Computed values

formula	case	method	remark	TS energy referenced to the separated reactants, neutral dangling bond and gas-phase HF [eV]
SiO2 on Si0.5Ge0.5(001) strained to the silicon lattice	Si dangling bond (backed by two Si and one Ge, a model of the Pb1 centre) near the interface, 1.0 Å into the Si0.5Ge0.5 from interface 1, total charge 0, reaction: Si• + HF → Si-F + H	DFT-HSE06	one path at one site in one model; a route with other bond changes is lower; the released atom ends up bonded, not free; not checked against measurements	1.75
trivalent Si center back-bonded to two Si atoms and one O atom near the Si(001)/Al2O3 interface	0.6 Å into the Si from interface 2, the lower (001) face of Si against Al2O3, total charge 0, reaction: Si• + HF → Si-F + H	HISS	one path at one site in one model; the released atom ends up bonded, not free; an end point may not be fully relaxed; more than one step, with one saddle converged; not checked against measurements	1.18
Ga dangling bond with two As and one O back-bond near the Al2O3/Ga-terminated GaAs(001) interface	0.8 Å into the GaAs from interface 1, the upper cation-terminated (001) face of GaAs against Al2O3, total charge 0, reaction: among the atoms of Ga• + HF, a step that breaks As-Ga, Al-O and F-H and forms Al-F	HISS	one path at one site in one model; a more direct path may be much lower; an end point may not be fully relaxed; not checked against measurements	0.11
a Ge dangling bond (backed by three O) near the interface of GeO2 on Ge(001)	3.7 Å into the amorphous GeO2 from interface 2, total charge 0, reaction: Ge• + HF → Ge-F + H	LC-ωPBE	one path at one site in one model; the path isn't fully converged; not checked against measurements	1.47
unsaturated bond on a Ga atom bonded to three N atoms, close to the interface of SiO2 on the polar faces of Al0.25Ga0.75N	0.6 Å into the Al0.25Ga0.75N from interface 1, the metal face, (0001), of Al0.25Ga0.75N against SiO2, total charge 0, reaction: among the atoms of Ga• + HF, a step that breaks F-H and forms Al-F and O-H	LC-ωPBE	one path at one site in one model; a more direct path may be much lower; an end point may not be fully relaxed; more than one step, with one saddle converged; no saddle lies above both ends; not checked against measurements	-0.46